Within HSE06 + one-dimensional multiphonon theory, the point defect Sb_Y in cubic Y2O3 (Ia-3) (on the Y site with 6 O neighbours at a mean 2.28 Å, net spin 1 μB at charge -1 and 0 μB at charge -2) (remark: one charge is never the lowest (negative U); such values missed their lab check badly, and real capture can be far faster) is found to have a σn (direct multiphonon, 300 K, q = -1) of 1.6e-17 cm², a σn (direct multiphonon, 150 K, q = -1) of 4.5e-18 cm², a σn (direct multiphonon, 450 K, q = -1) of 2.7e-17 cm², an electron capture coefficient Cn at 300 K by direct multiphonon capture, initial charge state -1 of 2.6e-10 cm³/s and a thermal activation energy of σn near 300 K, electron capture at q = -1 of 0.04 eV.